First-principles data

Crystal, Space group, Case, Functional, Remark, Result
InAl3P4, P-43m, "Mn on In's site, an ordered alloy", DFT-HSE06, this method missed its lab check, highest stable charge 1 e; lowest stable charge -1 e
cubic ordered Ga0.875Al0.125As, No. 216, "Pt_{Al} center, ordered alloy", r²SCAN with HSE06 band edges, a further charge may be stable, highest stable charge 1 e
1T-HfS2, P-3m1, interstitial Pt, r²SCAN+rVV10 with HSE06 band edges, a lower state may be missing; a further charge may be stable; a charge may not be stable, highest stable charge 4 e
cubic ordered Mg0.75Cd0.25Te, No. 215, "Cr_{i} center, ordered alloy", DD-RSH-CAM, a lower state may be missing; a further charge may be stable; this method missed its lab check, highest stable charge 2 e; lowest stable charge 0.00 e